Relaxed structures from a DFT study of Si on Ga's site next to interstitial N in GaN (P63mc)

They can include metastable forms, forms that only their symmetry keeps from distorting, and reference structures, such as a clean host or a free molecule. Many lattices were held, and may come from another functional. Learned potentials proposed many of the starting structures, and made any amorphous part.

A supercell with the defect (35 Ga, 37 N and 1 Si atoms, charge +1, net moment 1 μB), relaxed in r2SCAN:
73
Lattice="-7.9599 2.7574 5.1846 7.9599 -2.7574 5.1846 4.7759 8.2721 5.1846" pbc="T T T"
N -0.06 1.929 1.948
Ga -1.606 0.932 2.585
Ga 1.528 1.165 2.708
N -1.597 0.916 4.54
N 4.776 0.927 4.54
N -3.182 3.673 4.547
N 6.38 -1.841 4.552
N 1.593 0.989 4.622
N -0.001 3.697 4.552
N 3.217 3.716 4.567
Ga 4.779 -0.91 5.161
Ga -3.184 1.844 5.164
Ga 6.375 1.83 5.184
Ga -0.028 1.868 5.216
Ga 3.214 1.871 5.216
Ga -1.594 4.604 5.193
Ga 1.601 4.598 5.201
Ga 4.817 4.634 5.202
Ga 3.222 7.363 5.189
N 6.785 7.099 6.613
N 4.777 -0.905 7.107
N -3.098 1.828 7.115
N 6.341 1.877 7.133
N 8.014 4.512 7.122
N -4.79 4.586 7.15
N -1.601 4.591 7.145
N -0.029 7.342 7.1
N 3.102 7.365 7.13
N 0.021 1.844 7.159
N 3.194 1.842 7.16
N 1.588 4.591 7.15
N 4.761 4.624 7.153
N 5.907 7.626 7.496
Ga 1.607 0.906 7.726
Ga 8.149 6.317 7.735
Ga -1.539 0.913 7.792
Ga 4.782 0.925 7.778
Ga 7.927 0.988 7.782
Ga 9.595 3.628 7.79
Ga -3.19 3.662 7.777
Ga -0.003 3.68 7.787
Ga 3.174 3.666 7.794
Ga 6.362 3.705 7.778
Ga -4.762 6.434 7.798
Ga -1.598 6.424 7.781
Ga 1.537 6.431 7.769
Ga 4.548 6.37 7.917
N -0.039 9.213 9.612
N 1.597 0.751 9.724
N 3.169 3.633 9.747
N 0.014 3.652 9.735
N 6.365 3.681 9.726
N 9.596 3.676 9.735
N -1.586 6.433 9.733
N 1.58 6.436 9.724
N 7.957 6.438 9.662
N -3.022 9.275 9.722
N 4.717 6.398 9.826
Si -1.482 10.057 10.15
Ga 7.968 4.588 10.338
Ga 6.35 7.365 10.297
Ga 0.007 1.815 10.377
Ga 3.173 1.788 10.384
Ga 1.593 4.589 10.377
Ga 4.762 4.553 10.406
Ga -0.008 7.345 10.358
Ga 3.148 7.362 10.409
N 1.608 4.571 12.328
N 4.776 4.585 12.35
N 6.38 7.352 12.257
N 3.196 7.351 12.351
Ga 4.804 6.436 12.91
Ga 7.974 6.425 12.85

A supercell with the defect (35 Ga, 37 N and 1 Si atoms, charge +1, net moment 1 μB), relaxed in HSE06:
73
Lattice="-7.9599 2.7574 5.1846 7.9599 -2.7574 5.1846 4.7759 8.2721 5.1846" pbc="T T T"
N -0.057 1.926 1.95
Ga -1.607 0.933 2.586
Ga 1.529 1.161 2.708
N -1.598 0.917 4.542
N 4.776 0.926 4.542
N -3.182 3.673 4.548
N 6.379 -1.84 4.552
N 1.592 0.988 4.621
N 0 3.697 4.553
N 3.217 3.716 4.567
Ga 4.778 -0.91 5.161
Ga -3.183 1.846 5.166
Ga 6.374 1.83 5.184
Ga -0.026 1.868 5.216
Ga 3.212 1.871 5.214
Ga -1.593 4.603 5.192
Ga 1.601 4.598 5.2
Ga 4.818 4.632 5.203
Ga 3.218 7.365 5.19
N 6.783 7.1 6.609
N 4.776 -0.905 7.108
N -3.099 1.828 7.117
N 6.343 1.876 7.134
N 8.013 4.515 7.123
N -1.601 4.591 7.145
N -0.028 7.343 7.101
N 3.103 7.364 7.133
N 0.021 1.843 7.16
N 3.194 1.842 7.16
N -4.791 4.587 7.152
N 1.588 4.591 7.151
N 4.761 4.625 7.156
N 5.913 7.622 7.488
Ga 1.607 0.906 7.724
Ga 8.149 6.317 7.733
Ga -1.54 0.914 7.791
Ga 4.782 0.925 7.777
Ga 7.928 0.986 7.781
Ga 9.594 3.629 7.788
Ga -3.189 3.663 7.777
Ga -0.003 3.679 7.786
Ga 3.173 3.665 7.793
Ga 6.363 3.702 7.778
Ga -4.761 6.437 7.797
Ga -1.598 6.425 7.779
Ga 1.537 6.431 7.768
Ga 4.55 6.372 7.915
N -0.038 9.212 9.614
N 1.598 0.753 9.724
N 3.169 3.633 9.747
N 0.014 3.651 9.736
N 6.364 3.681 9.727
N 9.595 3.677 9.735
N -1.587 6.433 9.734
N 1.579 6.436 9.725
N 7.957 6.437 9.662
N -3.024 9.274 9.722
N 4.718 6.4 9.823
Si -1.483 10.057 10.145
Ga 7.967 4.587 10.338
Ga 6.351 7.365 10.3
Ga 0.004 1.816 10.378
Ga 3.175 1.788 10.385
Ga 1.592 4.588 10.376
Ga 4.763 4.556 10.404
Ga -0.009 7.342 10.358
Ga 3.149 7.362 10.407
N 1.608 4.572 12.329
N 4.776 4.587 12.348
N 6.38 7.352 12.261
N 3.197 7.351 12.351
Ga 4.804 6.437 12.908
Ga 7.974 6.425 12.852

A supercell with the defect (35 Ga, 37 N and 1 Si atoms, charge +1, net moment 1 μB), relaxed in PBEsol:
73
Lattice="-7.9599 2.7574 5.1846 7.9599 -2.7574 5.1846 4.7759 8.2721 5.1846" pbc="T T T"
N -0.078 1.953 1.943
Ga -1.605 0.936 2.585
Ga 1.506 1.172 2.679
N -1.598 0.915 4.541
N 4.773 0.924 4.539
N -3.183 3.673 4.544
N 6.379 -1.839 4.551
N 1.588 0.989 4.601
N 0 3.701 4.552
N 3.22 3.716 4.569
Ga 4.776 -0.913 5.159
Ga -3.182 1.844 5.163
Ga 6.37 1.831 5.184
Ga -0.028 1.868 5.21
Ga 3.209 1.869 5.207
Ga -1.595 4.602 5.194
Ga 1.603 4.597 5.203
Ga 4.82 4.636 5.207
Ga 3.23 7.366 5.195
N 6.782 7.076 6.624
N 4.775 -0.907 7.105
N -3.115 1.823 7.114
N 6.333 1.88 7.131
N 8.019 4.485 7.123
N -4.794 4.585 7.145
N -1.607 4.587 7.145
N -0.023 7.338 7.103
N 3.12 7.365 7.138
N 0.015 1.845 7.154
N 3.191 1.844 7.153
N 1.589 4.591 7.151
N 4.765 4.632 7.158
N 5.92 7.629 7.498
Ga 1.604 0.91 7.719
Ga 8.145 6.284 7.738
Ga -1.546 0.914 7.791
Ga 4.778 0.923 7.774
Ga 7.923 1.001 7.782
Ga 9.603 3.619 7.796
Ga -3.199 3.659 7.776
Ga -0.005 3.682 7.785
Ga 3.177 3.669 7.792
Ga 6.359 3.701 7.781
Ga -4.761 6.431 7.801
Ga -1.596 6.422 7.783
Ga 1.547 6.43 7.771
Ga 4.569 6.375 7.94
N -0.03 9.207 9.611
N 1.597 0.776 9.721
N 3.171 3.638 9.745
N 0.012 3.66 9.732
N 6.365 3.681 9.73
N 9.604 3.676 9.741
N -1.587 6.433 9.734
N 1.582 6.435 9.725
N 7.959 6.428 9.663
N -3.016 9.279 9.726
N 4.71 6.394 9.846
Si -1.471 10.079 10.141
Ga 7.971 4.581 10.343
Ga 6.35 7.363 10.279
Ga -0.002 1.827 10.377
Ga 3.179 1.797 10.381
Ga 1.593 4.588 10.377
Ga 4.763 4.552 10.414
Ga -0.007 7.338 10.36
Ga 3.145 7.362 10.415
N 1.612 4.566 12.328
N 6.383 7.356 12.252
N 4.778 4.584 12.356
N 3.197 7.351 12.357
Ga 7.973 6.423 12.848
Ga 4.809 6.439 12.908

A supercell with the defect (35 Ga, 37 N and 1 Si atoms, charge +1, net moment 1 μB), relaxed in RPBE:
73
Lattice="-7.9599 2.7574 5.1846 7.9599 -2.7574 5.1846 4.7759 8.2721 5.1846" pbc="T T T"
N -0.078 1.952 1.942
Ga -1.603 0.934 2.584
Ga 1.511 1.179 2.681
N -1.598 0.915 4.54
N 4.773 0.924 4.539
N -3.182 3.673 4.544
N 6.379 -1.839 4.551
N 1.59 0.991 4.604
N 0 3.701 4.552
N 3.222 3.718 4.57
Ga 4.776 -0.913 5.16
Ga -3.186 1.843 5.162
Ga 6.372 1.83 5.183
Ga -0.03 1.869 5.211
Ga 3.211 1.871 5.209
Ga -1.595 4.603 5.194
Ga 1.603 4.597 5.204
Ga 4.821 4.64 5.205
Ga 3.234 7.364 5.193
N 6.773 7.071 6.617
N 4.776 -0.908 7.106
N -3.116 1.823 7.113
N 6.332 1.881 7.131
N 8.019 4.486 7.123
N -4.791 4.585 7.143
N -1.607 4.587 7.145
N -0.024 7.338 7.102
N 3.12 7.363 7.135
N 0.016 1.845 7.156
N 3.192 1.843 7.156
N 1.589 4.591 7.152
N 4.765 4.63 7.156
N 5.919 7.629 7.506
Ga 1.604 0.909 7.72
Ga 8.143 6.287 7.741
Ga -1.546 0.915 7.792
Ga 4.779 0.922 7.775
Ga 7.922 1.002 7.782
Ga 9.603 3.618 7.797
Ga -3.198 3.658 7.776
Ga -0.005 3.682 7.785
Ga 3.177 3.668 7.792
Ga 6.359 3.702 7.781
Ga -4.759 6.43 7.802
Ga -1.595 6.421 7.784
Ga 1.546 6.431 7.77
Ga 4.564 6.369 7.942
N -0.038 9.212 9.609
N 1.596 0.767 9.723
N 3.17 3.635 9.745
N 0.014 3.658 9.733
N 6.365 3.681 9.729
N 9.605 3.676 9.741
N -1.587 6.433 9.735
N 1.581 6.438 9.724
N 7.957 6.43 9.664
N -3.012 9.283 9.725
N 4.71 6.392 9.85
Si -1.473 10.078 10.14
Ga 7.972 4.582 10.341
Ga 6.349 7.365 10.276
Ga 0.002 1.823 10.375
Ga 3.176 1.794 10.379
Ga 4.763 4.548 10.416
Ga 1.593 4.59 10.376
Ga -0.008 7.344 10.36
Ga 3.144 7.363 10.417
N 6.382 7.357 12.248
N 1.613 4.565 12.327
N 4.779 4.585 12.359
N 3.197 7.352 12.359
Ga 7.972 6.424 12.844
Ga 4.811 6.439 12.907
